First-principles data

formula  space group  system  functional  remark  result
BaCdS2  Pnma  V_Ba× center, simulation box of 32 atoms  GGA-PBEsol  doubtful: the moment doesn't fit the electron count, so bands are partly filled on this k-mesh  total spin magnetic moment of the cell 0.714 Bohr magnetons; maximum local spin moment 0.129 Bohr magnetons
ferroelectric LiNbO3  R3c  Te_Nb center, dopant: Te, 12.5%  TM  doubtful  total spin magnetic moment of the cell 0.407 Bohr magnetons; maximum local spin moment 0.074 Bohr magnetons
Cd2SnO4  Pbam  Be_Sn center, 1-in-4 replacement  AK13  -  total spin magnetic moment of the cell 0.000 Bohr magnetons; maximum local spin moment 0.508 Bohr magnetons
ordered KTe0.5S1.5  P2_1/c  Sb_Te center, 1-in-4 replacement  LAK  -  total spin magnetic moment of the cell 1 Bohr magnetons; maximum local spin moment 0.168 Bohr magnetons
SrBPO5  P3_1  Si_P center, 1-in-9 replacement  GGA-PBEsol  doubtful: the cell isn't fully relaxed  total spin magnetic moment of the cell 0.977 Bohr magnetons; maximum local spin moment 0.104 Bohr magnetons
CaAl2O4  P2_1/m  Ti_Ca center, 1-in-4 replacement  r2SCAN+D3(BJ)-ATM  -  total spin magnetic moment of the cell 2 Bohr magnetons; maximum local spin moment 1.526 Bohr magnetons
tau-MnAl  -  Fe_Al center, 1-in-16 replacement  HSE12s  doubtful  total spin magnetic moment of the cell 62 Bohr magnetons
Rh4NiSi2  R-3m  Al substituting for Si, 1 in 8  HSE  doubtful  total spin magnetic moment of the cell 7.03 Bohr magnetons; maximum local spin moment 1.316 Bohr magnetons
NbCoSi  F-43m  Fe_Co center, 1-in-16 replacement  EV93  doubtful  total spin magnetic moment of the cell 0.058 Bohr magnetons; maximum local spin moment 0.057 Bohr magnetons
Al2CO  I-42d  H_i× center, simulation box of 32 atoms  GGA-PBEsol  doubtful  total spin magnetic moment of the cell 0.240 Bohr magnetons; maximum local spin moment 0.006 Bohr magnetons
WMoS3Se  P-3m1  I substituting for Se, 1 in 6  r2SCAN+D3(BJ)  doubtful: the moment doesn't fit the electron count, so bands are partly filled on this k-mesh  total spin magnetic moment of the cell 0.625 Bohr magnetons; maximum local spin moment 0.135 Bohr magnetons
Y4N2STe2  C2/m  H_i× center, simulation box of 27 atoms  r²SCAN  doubtful  total spin magnetic moment of the cell 0.169 Bohr magnetons; maximum local spin moment 0.010 Bohr magnetons